{"compound": "YPb3", "space_group": "Pm-3m", "method": "DFT-r2SCAN", "min. optical phonon freq. at Γ (imag. as negative) [1/cm]": 64.03}
{"compound": "monoclinic Mg3CdGe4O8", "space_group": "Pm", "method": "SevenNet-0 (machine-learned potential)", "min. optical phonon freq. at Γ (imag. as negative) [1/cm]": 17.42}
{"compound": "rhombohedral BaSrZr2O6", "space_group": "R3m", "method": "DFT-PBE", "min. optical phonon freq. at Γ (imag. as negative) [1/cm]": -125.8}
{"compound": "marcasite-type RuP2", "space_group": "Pnnm", "system": "-3% biaxial strain in the (100) plane", "method": "CHGNet 0.3.0 (machine-learned potential)", "min. optical phonon freq. at Γ (imag. as negative) [1/cm]": -125.8}
{"compound": "tetragonal HfZrO4 (hafnium zirconate)", "space_group": "I-4m2", "method": "DFT-PBE", "min. optical phonon freq. at Γ (imag. as negative) [1/cm]": 126.9, "one-third of the trace of the high-frequency dielectric tensor": 4.258}
{"compound": "tetragonal SbGa2AlN4", "space_group": "P-42m", "method": "DFT-PBEsol", "min. optical phonon freq. at Γ (imag. as negative) [1/cm]": 99.94}
{"compound": "WMoSe4", "space_group": "P-6m2", "method": "rev-vdW-DF2", "min. optical phonon freq. at Γ (imag. as negative) [1/cm]": 24.05}
{"compound": "zinc-blende gallium monophosphide", "space_group": "F-43m", "system": "shear strain of +3% between the [110] and [001] directions", "method": "PET-MAD-S 1.6 (machine-learned potential)", "min. optical phonon freq. at Γ (imag. as negative) [1/cm]": 344.3}
{"compound": "WC-type molybdenum monophosphide", "system": "(10-10) in-plane biaxial strain of -3%", "method": "DFT-r2SCAN", "min. optical phonon freq. at Γ (imag. as negative) [1/cm]": 423.4}
{"compound": "trigonal InBN2", "space_group": "P3m1", "system": "pressure: 6 GPa", "method": "DFT-PBE", "min. optical phonon freq. at Γ (imag. as negative) [1/cm]": 172.9}
{"compound": "tetragonal NaGa4", "space_group": "I4/mmm", "method": "DFT-PBEsol", "min. optical phonon freq. at Γ (imag. as negative) [1/cm]": 58.16}
{"compound": "Sn", "space_group": "Ia-3", "method": "DFT-PBEsol", "min. optical phonon freq. at Γ (imag. as negative) [1/cm]": 29.18}